Simulation summary

HSE predicts that a neutral Pb-on-S antisite in MgPb2S2Se (P-3m1) (24-atom cell) (remark: doubtful: the moment doesn't fit the electron count, so bands are partly filled on this k-mesh) has a theoretical gap between filled and empty levels of 0.000 eV, a net spin moment of the cell of 1.768 μB and a largest spin moment on one atom of 0.394 μB. PBE0 predicts that Ru substituting for Ta in GdTaO4 (P2/c) (1 in 4) has a theoretical gap between filled and empty levels of 3.288 eV, a net spin moment of the cell of 31 μB and a largest spin moment on one atom of 6.853 μB. HISS gives a Cl dopant on a F site (site 1 of 3) in monoclinic CaTiF5 (C2/c, monoclinic) (substituted fraction x = 1/20) a theoretical gap between filled and empty levels of 4.750 eV, a net spin moment of the cell of 4 μB and a largest spin moment on one atom of 0.766 μB. r2SCAN0 gives a P dopant on an O site (site 1 of 4) in trigonal K3V5O14 (P31m, trigonal) (substituted fraction x = 1/28) a theoretical gap between filled and empty levels of 1.850 eV, a net spin moment of the cell of 1 μB and a largest spin moment on one atom of 0.550 μB. HSE gives an I dopant on a Se site (site 1 of 3) in trigonal Hg5ZnS3Se3 (P3m1, trigonal) (substituted fraction x = 1/9) a theoretical gap between filled and empty levels of 0.000 eV. HISS predicts that a Se dopant on an O site (2-fold site) in monoclinic CuSO3 (C2/m, monoclinic) (substituted fraction x = 1/18) has a theoretical gap between filled and empty levels of 3.123 eV, a net spin moment of the cell of 0.000 μB and a largest spin moment on one atom of 0.778 μB. DFT-LDA gives an Au dopant on an Ag site in tetragonal AgHg2BSe4 (I-4, tetragonal) (substituted fraction x = 1/4) a theoretical gap between filled and empty levels of 0.000 eV. HSE predicts that Pd substituting for V (site 3 of 3) in BaV3O8 (P21/m) (1 in 12) has a theoretical gap between filled and empty levels of 1.441 eV, a net spin moment of the cell of 3 μB and a largest spin moment on one atom of 0.762 μB.